Calculated properties

Compound & Space group & Case & Theory & Remark & Principal ¹⁹⁷Au hyperfine value (smallest in size) [MHz] & Principal ¹⁹⁷Au hyperfine value (middle in size) [MHz] & Principal ¹⁹⁷Au hyperfine value (largest in size) [MHz] & Core-polarization part of the isotropic ¹⁹⁷Au hyperfine coupling [MHz] \\
\hline
C & Fd-3m & Au on C's site, charge +2, spin 1/2, about C3v symmetry, nucleus: Au with 7 C at 1.89 to 2.54 Å, part of the defect, 1.89 Å from the atom with the most spin & HSE06 & transition-metal guests' couplings missed their lab check; the orbital term is left out, and may be large & 38.7 & -79.3 & -79.3 & -6.11 \\